Simulation summary

rev-vdW-DF2 on r2SCAN+rVV10 geometries predicts that the reaction Si-N + H2 → Si-H + H-N of one molecule with one Si-N bond in Hf₂Si₂O₅N₂ with an amorphous structure (at one 1.68 Å bond picked as typical, with the attacked Si bonded to 2 O and 2 N, and the leaving N to 2 Si and 1 Hf at angles of 126° and 134° to the bond) (remark: the same calculation in r2SCAN+rVV10 missed its lab check on reaction energies; a learned potential made the glass; the search is unsure in glasses with a metal; the attacked bond doesn't fully break) has a reaction energy (from the free gas and the empty glass, negative if favourable) of 1.25 eV.
r2SCAN on r2SCAN+rVV10 geometries predicts that the reaction Ca-O + NH3 → Ca-NH2 + H-O of one molecule with one Ca-O bond in CaMgSi₂O₆ with an amorphous structure (min. found across such bonds) (remark: the same calculation in r2SCAN+rVV10 missed its lab check on reaction energies; a learned potential made the glass; the search is unsure in glasses with a metal; the attacked bond doesn't fully break) has a reaction energy (from the free gas and the empty glass, negative if favourable) of 0.70 eV.
r2SCAN+rVV10//rev-vdW-DF2 predicts that the reaction of Al(CH₃CH(CH₂)CH₃)2* with ZrF₄* to Al(CH₃CH(CH₂)CH₃)2F* + ZrF₃* on the Al-terminated (110) face of D023 ZrAl₃ (remark: this method puts whole depositions too far uphill) has a reaction energy (each species adsorbed separately) of 0.54 eV.
r2SCAN+rVV10//rev-vdW-DF2 predicts that the reaction Cu(C2H5)* → Cu(C2H4)* + H* on Al/Cu-terminated η2-CuAl(001) (axes b < c < a) (remark: this method puts whole depositions too far uphill) has a reaction energy (each species adsorbed separately) of 0.37 eV.
rev-vdW-DF2 gives the reaction AlH(Cp)* → AlH* + (Cp)* on Al/Ru-terminated RuAl(110) (remark: this method puts whole depositions too far uphill; an adsorbate's ring lies on the surface, and has nearly left its metal) a reaction energy (each species adsorbed separately) of -0.06 eV.
RPBE//rev-vdW-DF2 gives SiHCl₃* → SiHCl₂* + Cl* on Si-terminated ZrSi₂(021) (c < a < b) (remark: not checked against measurements) a reaction energy (each species adsorbed separately) of -1.22 eV.
r2SCAN+rVV10//rev-vdW-DF2 predicts that the loss of one H atom from adsorbed N₂H₄ to the Ir(111) surface, leaving NH₂NH* and H*, at a CH₂CHCH₂ precoverage of 2.9 per nm² (1.03 nm² of surface per periodic cell) (remark: not checked against measurements; the layer rearranges into a higher form than its reference, and a lower one may exist) has a reaction energy (each species adsorbed separately) of -0.52 eV.
rev-vdW-DF2 predicts that the reaction CH3C(O)2CHC(CH3)O* → CH3C(O)2CHC(CH2)O* + H* on Rh(100) (remark: not checked against measurements) has a reaction energy (each species adsorbed separately) of -0.55 eV.
r2SCAN+rVV10//rev-vdW-DF2 gives the reaction Mo(cyclo[CCHCHCHCH])(Cp)* → Mo(Cp)* + cyclo[CCHCHCHCH]* on Si-terminated hexagonal MoSi2(10-11) (remark: this method puts whole depositions too far uphill) a reaction energy (each species adsorbed separately) of -0.38 eV.
r2SCAN+rVV10//rev-vdW-DF2 gives the reaction AlHCl* → AlCl* + H* on Al-terminated NiAl(100) (remark: this method puts whole depositions too far uphill) a reaction energy (each species adsorbed separately) of -0.26 eV.
PBE0-D3(BJ) on r2SCAN+rVV10 geometries predicts that the reaction Al-N + HCl → Al-Cl + H-N of one molecule with one Al-N bond in Al₃O₃N with an amorphous structure (average of 3 typical bonds) (remark: the same calculation in r2SCAN+rVV10 missed its lab check on reaction energies; a learned potential made the glass; the search is unsure in glasses with a metal; many such bonds gave no path; at some sites the attacked bond doesn't fully break; at some sites it includes a lasting rearrangement of the glass) has a reaction energy (from the free gas and the empty glass, negative if favourable) of 1.71 eV.
RPBE//rev-vdW-DF2 predicts that the dissociation of adsorbed SiClF₂ into adsorbed SiF₂ and Cl on the Si/Ti-terminated Ti₅Si₃(0001) surface (remark: not checked against measurements; the program warned about an electronic state) has a reaction energy (each species adsorbed separately) of -0.95 eV.
optB88-vdW//rev-vdW-DF2 gives the reaction CH3OH* → CH2OH* + H* on Mo(321) precovered with 10.8 F per nm² (1.11 nm² cell) (remark: not checked against measurements) a reaction energy (each species adsorbed separately) of 0.70 eV.
rev-vdW-DF2 predicts that the reaction SiH2I2* → SiH2I* + I* on Si-terminated TaSi2(10-12) precovered with 3.9 N(CH3)2 per nm² (1.53 nm² cell) (remark: not checked against measurements; an adsorbed state may be short-lived; it may split as it lands; the surface itself rearranges; the layer rearranges into a higher form than its reference, and a lower one may exist) has a reaction energy (each species adsorbed separately) of -0.77 eV.
rev-vdW-DF2 predicts that Ni(CH₃)Cl* dissociation into NiCl* and CH₃* on Ni(111) (remark: this method puts whole depositions too far uphill) has a reaction energy (each species adsorbed separately) of 0.14 eV.
optB88-vdW//rev-vdW-DF2 gives the rearrangement of Hf(NH₃)Br₃* into Hf(HBr)(NH₂)Br₂* on the Hf/N termination of HfN(100) (remark: this method puts whole depositions too far uphill; a structure isn't fully relaxed; a bond is so stretched that an adsorbate may be little more than its pieces) a reaction energy (each species adsorbed separately) of 1.10 eV.